At the r2SCAN+rVV10 level, GaMe3 adsorbed on bare Ru(10-10) (intact molecule, surface coverage 1.09 nm^-2) (remark: at best metastable, as a reacted form is lower in r2SCAN+rVV10) shows a shortest bond from adsorbate C to surface Ru of 2.58 Å, a largest change in C-H bond length on adsorption of 0.025 Å and a largest change in Ga-C bond length on adsorption of -0.014 Å.